DFT results

orthorhombic As2PdRb2 [Cmcm] by PBEsol (remark: doubtful) -> ε_s 12.6
orthorhombic Cl4F4K3Rb [Amm2] by PBEsol -> ε_s 8.3
LaYTa2O8 [P2], +2.4% biaxial strain in the (001) plane, other dimensions held by r2SCAN -> ε_s 25.0
tetragonal AsBaBrMg [P4/nmm], under biaxial strain of +1% in the (110) plane by r2SCAN -> ε_s 17.9